DFT results

## orthorhombic ZrTa5 (Cmmm, no. 65)
DFT (r2SCAN) results
wavelength of the reflectance dip: 520 nm
reflectivity at the dip: 35 %

## Sc5Ni4Rh (P4/mmm)
DFT (r2SCAN) results
wavelength of the reflectance dip: 510 nm
reflectivity at the dip: 31 %

## rhombohedral ZnSbF6 (R-3, no. 148)
DFT (r2SCAN) results
wavelength of the reflectance dip: 730 nm
reflectivity at the dip: 1 %

## tetragonal Ti2Pd2Au2InAl (P-4m2, no. 115)
DFT (r2SCAN) results
wavelength of the reflectance dip: 600 nm
reflectivity at the dip: 41 %

## orthorhombic ScHf6Zr (Amm2, no. 38)
DFT (r2SCAN) results
wavelength of the reflectance dip: 630 nm
reflectivity at the dip: 52 %

## Sr2CaAgN (P4/mmm)
r2SCAN+rVV10 results
wavelength of the reflectance dip: 700 nm
reflectivity at the dip: 16 %

## rhombohedral Y8CP3Se4 (R-3m, no. 166)
DFT (r2SCAN) results
wavelength of the reflectance dip: 720 nm
reflectivity at the dip: 13 %

## rhombohedral Pd3Au2Sn2 (R-3m, no. 166)
DFT (r2SCAN) results
wavelength of the reflectance dip: 610 nm
reflectivity at the dip: 53 %

## monoclinic NbPd2Te3 (P21/m, no. 11)
r2SCAN+rVV10 results
wavelength of the reflectance dip: 720 nm
reflectivity at the dip: 41 %

## monoclinic W2P3 (C2/m, no. 12)
DFT (r2SCAN) results
wavelength of the reflectance dip: 470 nm
reflectivity at the dip: 40 %

## YAgIn (P63/mmc)
DFT (r2SCAN) results
wavelength of the reflectance dip: 470 nm
reflectivity at the dip: 36 %

## trigonal CaYNi2P2 (P-3m1, no. 164)
DFT (r2SCAN) results
wavelength of the reflectance dip: 390 nm
reflectivity at the dip: 23 %

## rhombohedral Mg3Hf2 (R-3m, no. 166)
DFT (r2SCAN) results
wavelength of the reflectance dip: 410 nm
reflectivity at the dip: 61 %

## trigonal Ti3TaSn2C2 (P3m1, no. 156)
DFT (r2SCAN) results
wavelength of the reflectance dip: 580 nm
reflectivity at the dip: 44 %

## tetragonal Rh4CuZn3 (I4/mmm, no. 139)
DFT (r2SCAN) results
wavelength of the reflectance dip: 600 nm
reflectivity at the dip: 48 %

## tetragonal KHgIn3 (I4mm, no. 107)
DFT (r2SCAN) results
wavelength of the reflectance dip: 430 nm
reflectivity at the dip: 53 %

## orthorhombic La5YGa6 (Cmmm, no. 65)
DFT (r2SCAN) results
wavelength of the reflectance dip: 610 nm
reflectivity at the dip: 60 %

## orthorhombic TiRh6Al5 (Cmmm, no. 65)
DFT (r2SCAN) results
wavelength of the reflectance dip: 600 nm
reflectivity at the dip: 41 %

## tetragonal Sr2MgAu3Sn4 (P-4m2, no. 115)
DFT (r2SCAN) results
wavelength of the reflectance dip: 510 nm
reflectivity at the dip: 47 %

## rhombohedral TlMnSe2 (R-3m, no. 166)
DFT (r2SCAN) results
wavelength of the reflectance dip: 560 nm
reflectivity at the dip: 27 %

## Sc4PdIn12 (Im-3m)
DFT (r2SCAN) results
wavelength of the reflectance dip: 400 nm
reflectivity at the dip: 57 %

## Y2MgCBi (P4/mmm)
DFT (r2SCAN) results
wavelength of the reflectance dip: 650 nm
reflectivity at the dip: 38 %

## orthorhombic Ba3Zn9Al2 (Immm, no. 71)
DFT (r2SCAN) results
wavelength of the reflectance dip: 490 nm
reflectivity at the dip: 58 %

## orthorhombic AuIn2Se (Cmc21, no. 36)
r2SCAN+rVV10 results
wavelength of the reflectance dip: 610 nm
reflectivity at the dip: 49 %

## tetragonal Fe2NiAl (P4/mmm, no. 123)
DFT (r2SCAN) results
wavelength of the reflectance dip: 550 nm
reflectivity at the dip: 52 %

## monoclinic Ca2Ru2Ge2C (C2/m, no. 12)
DFT (r2SCAN) results
wavelength of the reflectance dip: 600 nm
reflectivity at the dip: 42 %

## monoclinic La6SiAs2S3 (C2/m, no. 12)
r2SCAN+rVV10 results
wavelength of the reflectance dip: 670 nm
reflectivity at the dip: 23 %

## tetragonal UNi2Ru (P4/mmm, no. 123)
DFT (r2SCAN) results
wavelength of the reflectance dip: 530 nm
reflectivity at the dip: 53 %

## V2Zn (Fmmm)
DFT (r2SCAN) results
wavelength of the reflectance dip: 440 nm
reflectivity at the dip: 52 %

## monoclinic ZnAl (Cm, no. 8)
DFT (r2SCAN) results
wavelength of the reflectance dip: 630 nm
reflectivity at the dip: 73 %

## tetragonal ScCoNiSi2 (I-4m2, no. 119)
DFT (r2SCAN) results
wavelength of the reflectance dip: 520 nm
reflectivity at the dip: 37 %

## tetragonal LaRh2Al2 (I4/mmm, no. 139)
DFT (r2SCAN) results
wavelength of the reflectance dip: 660 nm
reflectivity at the dip: 52 %